Calculated properties

Cu2Y2Zn15 [R-3m] | r2SCAN | colour CIELAB (L*) 78 | colour CIELAB (a*) 4 | colour CIELAB (b*) -7 | colour CIELAB (C*) 8
Mn3Rh4V [Pmmm] | r2SCAN | net magnetic moment 1.77 μB per atom